Formula & Symmetry & experiment & Theory & Result \\
\hline
Sc3As2S & Immm & - & r2SCAN & ρ$_{calc}$ 4.47 g cm⁻³; energy relative to the most stable decomposition products -5 meV/atom; cohesive energy (E$_{coh}$) 5.26 eV atom⁻¹; D(E$_F$) 0.28 per eV per atom \\
NaSn$_2$As$_2$ & R$\bar{3}$m & - & r2SCAN+rVV10 & ρ$_{calc}$ 5.35 g cm⁻³; energy relative to the most stable decomposition products -24 meV/atom; cohesive energy (E$_{coh}$) 3.16 eV atom⁻¹; D(E$_F$) 0.30 per eV per atom \\
Sr$_3$Cr$_2$O$_7$ & I4/mmm & - & r2SCAN+U & ρ$_{calc}$ 5.41 g cm⁻³; energy relative to the most stable decomposition products 6 meV/atom \\
LaCu$_2$Sb$_2$ & P4/nmm & - & r2SCAN & ρ$_{calc}$ 7.71 g cm⁻³; energy relative to the most stable decomposition products 91 meV/atom; cohesive energy (E$_{coh}$) 3.94 eV atom⁻¹; D(E$_F$) 0.27 per eV per atom \\
Y$_3$Rh$_2$Cu & P$\bar{3}$m1 & - & r2SCAN & ρ$_{calc}$ 7.33 g cm⁻³; energy relative to the most stable decomposition products 16 meV/atom; cohesive energy (E$_{coh}$) 5.19 eV atom⁻¹; D(E$_F$) 0.47 per eV per atom \\
Bi$_4$ZnO$_9$ & P2/c & - & r2SCAN & ρ$_{calc}$ 8.61 g cm⁻³; energy relative to the most stable decomposition products 64 meV/atom; cohesive energy (E$_{coh}$) 3.70 eV atom⁻¹ \\
RbY$_3$Te$_4$ & P6$_3$/mmc & - & PBEsol & ρ$_{calc}$ 5.64 g cm⁻³; energy relative to the most stable decomposition products 15 meV/atom; D(E$_F$) 0.42 per eV per atom \\
1T-TiTe$_2$ & - & density 6.28 g/cm³ & vdW-DF3-opt2 & ρ$_{calc}$ 6.38 g cm⁻³; energy relative to the most stable decomposition products -28 meV/atom; D(E$_F$) 0.51 per eV per atom \\
α-CaZn$_2$(PO$_4$)$_2$ & - & - & r2SCAN & ρ$_{calc}$ 3.64 g cm⁻³; energy relative to the most stable decomposition products -20 meV/atom; cohesive energy (E$_{coh}$) 5.14 eV atom⁻¹ \\
InGaAsP & R3m & - & r2SCAN & ρ$_{calc}$ 4.97 g cm⁻³; energy relative to the most stable decomposition products 90 meV/atom; cohesive energy (E$_{coh}$) 3.24 eV atom⁻¹ \\
Pt$_2$InBi & P$\bar{6}$m2 & - & r2SCAN & ρ$_{calc}$ 13.75 g cm⁻³; energy relative to the most stable decomposition products 10 meV/atom; cohesive energy (E$_{coh}$) 4.47 eV atom⁻¹; D(E$_F$) 0.40 per eV per atom \\
NbCoSn & F-43m & density 8.51 g/cm³ (half-Heusler, polycrystal, 99.86% dense, spark plasma sintered, Archimedes) & r2SCAN & ρ$_{calc}$ 8.62 g cm⁻³; energy relative to the most stable decomposition products -157 meV/atom; cohesive energy (E$_{coh}$) 5.11 eV atom⁻¹ \\
MgP$_4$ & P2$_1$/c & density 2.56 g/cm³ (CdP4 type, powder, directly measured density) & r2SCAN & ρ$_{calc}$ 2.50 g cm⁻³; energy relative to the most stable decomposition products -110 meV/atom; cohesive energy (E$_{coh}$) 3.46 eV atom⁻¹ \\
Cs3Ni2F7 & I4/mmm & - & r2SCAN+U & ρ$_{calc}$ 5.31 g cm⁻³; energy relative to the most stable decomposition products 28 meV/atom \\
Fe$_7$Co$_4$Ga & P4/mmm & - & r2SCAN & ρ$_{calc}$ 8.36 g cm⁻³; energy relative to the most stable decomposition products 20 meV/atom; cohesive energy (E$_{coh}$) 4.70 eV atom⁻¹; D(E$_F$) 0.35 per eV per atom \\
La2IrO6 & P212121 & - & r2SCAN & ρ$_{calc}$ 7.11 g cm⁻³; energy relative to the most stable decomposition products 15 meV/atom; cohesive energy (E$_{coh}$) 6.02 eV atom⁻¹ \\
NaCaBe$_2$(BO$_3$)$_2$F & Cc & - & r2SCAN & ρ$_{calc}$ 2.76 g cm⁻³; energy relative to the most stable decomposition products 13 meV/atom; cohesive energy (E$_{coh}$) 6.10 eV atom⁻¹ \\
AgCuHgGeSe$_4$ & I$\bar{4}$ & - & r2SCAN+rVV10 & ρ$_{calc}$ 6.46 g cm⁻³; energy relative to the most stable decomposition products 6 meV/atom \\
Tm$_4$Mo$_4$O$_{11}$ & Pbam & - & r2SCANh & ρ$_{calc}$ 8.96 g cm⁻³; energy relative to the most stable decomposition products -46 meV/atom \\
Ta$_2$BC & Cmcm & - & r2SCAN & ρ$_{calc}$ 14.11 g cm⁻³; energy relative to the most stable decomposition products 46 meV/atom; cohesive energy (E$_{coh}$) 8.17 eV atom⁻¹; D(E$_F$) 0.32 per eV per atom \\
LiVO$_3$ & P2$_1$/c & LiVO3 (monoclinic, C2/c): density 3.0005 g/cm³ & r2SCAN & ρ$_{calc}$ 3.02 g cm⁻³; energy relative to the most stable decomposition products -8 meV/atom; cohesive energy (E$_{coh}$) 5.49 eV atom⁻¹ \\
ZrTiIr & Imma & - & r2SCAN & ρ$_{calc}$ 10.48 g cm⁻³; energy relative to the most stable decomposition products -48 meV/atom; cohesive energy (E$_{coh}$) 6.67 eV atom⁻¹; D(E$_F$) 0.72 per eV per atom \\
Ag2W2O7 & P-1 & - & r2SCAN+rVV10 & ρ$_{calc}$ 7.88 g cm⁻³; energy relative to the most stable decomposition products -3 meV/atom; cohesive energy (E$_{coh}$) 5.66 eV atom⁻¹ \\
Na$_2$Er$_2$B$_2$SeO$_{10}$ & P2$_1$/c & - & r2SCAN & ρ$_{calc}$ 5.53 g cm⁻³; energy relative to the most stable decomposition products 94 meV/atom \\